Simulation summary

According to DFT (PBEsol), Te substituting for S (TeS) (site 2 of 3) in enargite Cu3AsS4 (substituted fraction x = 1/16) has a ΔE_sub of 0.97 eV. At the DFT (r2SCAN) level, Fe substituting for Rh (FeRh) in CaRh4P3 in P4/mmm, no. 123 (substituted fraction x = 1/16) shows a ΔE_sub of 1.06 eV. According to DFT (PBEsol), Al substituting for In (AlIn) (site 1 of 2) in YZnIn6 in P4/mmm, no. 123 (substituted fraction x = 1/24) has a ΔE_sub of 0.26 eV. According to rev-vdW-DF2, Ca substituting for Zr (CaZr) in 1T-ZrTe2 in P-3m1, no. 164 (substituted fraction x = 1/9) has a ΔE_sub of 0.45 eV. According to TM, Si substituting for Ge (SiGe) in Ti2GeN in R-3m, no. 166 (substituted fraction x = 1/7) (remark: doubtful: it includes the strain energy of another functional's geometry) has a ΔE_sub of 0.07 eV. According to MACE-MPA-0 (machine-learned potential), Pb substituting for Ge (PbGe) (site 1 of 2) in Fe2AlGe in Pm-3m, no. 221 (substituted fraction x = 1/8) has a ΔE_sub of 3.34 eV. At the PET-OMat-S (machine-learned potential) level, Ga substituting for Pd in Pd2B in Pnnm (1 in 16) shows a ΔE_sub of 1.41 eV. According to DFT (PBEsol), Ta substituting for Sc (TaSc) in Sc2Pt9Ni in P4/mmm, no. 123 (substituted fraction x = 1/4) (remark: doubtful) has a ΔE_sub of 0.83 eV. At the PET-OMat-S (machine-learned potential) level, Ba substituting for Na in NaBiF6 in R-3 (1 in 4) shows a ΔE_sub of -4.36 eV. At the hybrid DFT (HSE06) level, Mg substituting for Al (MgAl) in In2AlSb3 in P1, no. 1 (substituted fraction x = 1/6) shows a ΔE_sub of -0.62 eV. At the r2SCAN+SOC level, Hf substituting for Nb (site 2 of 2) in TaNb2WP4 in Pmm2 (1 in 8) (remark: doubtful: it includes the strain energy of another functional's geometry) shows a ΔE_sub of -0.39 eV. According to BEEF-vdW, Cu substituting for Al (CuAl) in B20 PtAl in P2_13, no. 198 (substituted fraction x = 1/16) (remark: doubtful: it includes the strain energy of another functional's geometry) has a ΔE_sub of 1.87 eV. At the r2SCAN+SOC level, Zr substituting for Hf (ZrHf) in HfTi4C2N3 in I4mm, no. 107 (substituted fraction x = 1/5) shows a ΔE_sub of 0.18 eV. At the SevenNet-0 (machine-learned potential) level, Cl substituting for F (site 3 of 3) in Mg2AgF5 in Cmcm (1 in 30) shows a ΔE_sub of 2.11 eV. At the DFT (PBEsol) level, W substituting for V in Ta5VCN5 in P3m1 (1 in 4) shows a ΔE_sub of 1.05 eV. At the DFT (r2SCAN) level, Sb substituting for Ge (SbGe) in Zr4Co7Ge6 in Im-3m, no. 229 (substituted fraction x = 1/12) shows a ΔE_sub of 0.96 eV. At the DFT (r2SCAN) level, Co substituting for Ir (Co_Ir) in Cu3Au-type VIr3 (substituted fraction x = 1/24) shows a ΔE_sub of 0.75 eV. According to hybrid DFT (HSE06), Hf substituting for Zr (HfZr) in ZrNbW4 in F-43m, no. 216 (substituted fraction x = 1/4) has a ΔE_sub of -0.10 eV. At the DFT (PBEsol) level, P substituting for O (PO) (site 1 of 3) in Ruddlesden–Popper Sr3Ti2O7 in I4/mmm, no. 139 (substituted fraction x = 1/28) shows a ΔE_sub of 7.68 eV. At the DFT (r2SCAN) level, Ta substituting for Zr (TaZr) in LaZrSi in P4/nmm, no. 129 (substituted fraction x = 1/8) shows a ΔE_sub of 0.43 eV. According to r2SCAN+D4+SOC, Te substituting for S (TeS) in LaAuS2 in Pnnm, no. 58 (substituted fraction x = 1/16) (remark: doubtful: it includes the strain energy of another functional's geometry) has a ΔE_sub of 1.30 eV. According to hybrid DFT (HSE06), Lu substituting for Sc in La2ScAlO6 in P21/c (1 in 4) (remark: doubtful: it includes the strain energy of another functional's geometry) has a ΔE_sub of 0.89 eV. According to optB86b-vdW, Sr substituting for Ba (SrBa) in BaSnO3 in Imma, no. 74 (substituted fraction x = 1/6) (remark: doubtful: it includes the strain energy of another functional's geometry) has a ΔE_sub of 0.12 eV. At the r2SCAN+rVV10 level, Lu substituting for Zr (Lu_Zr) in cubic ZrV2O7 in Pa-3, no. 205 (substituted fraction x = 1/4) shows a ΔE_sub of 2.69 eV. At the r2SCAN+D3(BJ)-ATM level, Bi substituting for Hf (BiHf) (site 2 of 3) in Hf3ZrS5Se3 in P3m1, no. 156 (substituted fraction x = 1/9) shows a ΔE_sub of 5.23 eV. At the PBEsol+D3 level, Sr substituting for La (SrLa) (site 1 of 2) in cubic La2O3 in Ia-3, no. 206 (substituted fraction x = 1/16) shows a ΔE_sub of 3.47 eV. According to MS1, Ta substituting for Ti (TaTi) in r-TiAl2 (substituted fraction x = 1/8) (remark: doubtful: it includes the strain energy of another functional's geometry) has a ΔE_sub of 0.60 eV. According to vdW-DF2, Pb substituting for Ag (PbAg) (next to 5 Ag and 7 Au) in Au7Ag5 in C2/m, no. 12 (substituted fraction x = 1/15) (remark: doubtful: it includes the strain energy of another functional's geometry) has a ΔE_sub of 0.43 eV. At the WC level, S substituting for Cl (SCl) (1-fold site) in diaboleite (H4Pb2CuO4Cl2) (substituted fraction x = 1/4) (remark: doubtful: it includes the strain energy of another functional's geometry) shows a ΔE_sub of 2.53 eV. At the hybrid DFT (HSE06) level, Pt substituting for Cu (PtCu) in Y2AuCuSi2 in P-6m2, no. 187 (substituted fraction x = 1/4) shows a ΔE_sub of -1.87 eV. According to PET-OMat-S (machine-learned potential), Mn substituting for Co (MnCo) (next to 8 Co and 4 Ti) in Ti2RhCo5 in I4/mmm, no. 139 (substituted fraction x = 1/20) has a ΔE_sub of 0.20 eV. At the optB88-vdW level, Al substituting for Ga (AlGa) in ordered Mg7In0.5Ga0.5 in P4/mmm, no. 123 (substituted fraction x = 1/4) (remark: doubtful: it includes the strain energy of another functional's geometry) shows a ΔE_sub of 0.24 eV.